Crystal & Symmetry & System & Functional & Remark & Result \\
\hline
PdNiSn4 & P4/mmm, no. 123 & - & DFT-PBEsol & - & bulk modulus 93 GPa \\
Ta2Si & P-3m1, no. 164 & -1% equibiaxial strain in (10-10) & HISS & without LO-TO splitting & top optical phonon 458 cm⁻¹ \\